Simulation summary

HSE gives a (010) slab of AgCu9 [C2/m] (3.6 Å film) a calculated E_g of 0.00 eV.
LDA predicts that a neutral S antisite on the Te site (site 4 of 4) in a sheet of Ga6Te4SeS (60-atom cell) has a calculated max. energy gap near E_F of 1.434 eV and a calculated energy gap between occupied and unoccupied states of 1.434 eV.